First-principles data

| Formula | Space group | Functional | Result |
|---|---|---|---|
| ReAlSi | C2, No. 5 | r2SCAN+rVV10 | largest principal effective mass of holes 13 m₀; energy separation between the highest and second-highest valence bands at the VBM k-point 0.89 eV; minimum energy separation to the next conduction band for states near the CBM 0.49 eV; minimum energy spacing between the highest and second-highest valence bands near the band edge 0.80 eV; averaged effective mass of the heavier carrier type (electron or hole) 0.52 m₀; contrast between electron and hole directions 29.5 |
| alpha-SnO | P4/nmm | DFT-HSE06 | magnetization M 0.0 μ_B/atom |